DFT results

[r²SCAN ΔSCF on r²SCAN+rVV10 geometries] clean NiSi(010) (Pnma setting, b the shortest axis), Ni atom (bonded to 8 C) of intact adsorbed NiCp2, coverage = 0.89/nm2 (remark: its lab check passed, but had no case like this; the thin slab distorts; the surface is metastable, as it has a lower form; partly dissociated, with a bond stretched by over 18%; a charge-transfer final state, so the main line may lie higher; less sure for a transition metal in a compound): core-level Ni 2p3/2 binding-energy shift (relative to the substrate's own line) = -0.48 eV, final-state (screening) part of the Ni 2p3/2 shift (relative to the substrate's own line) = 0.50 eV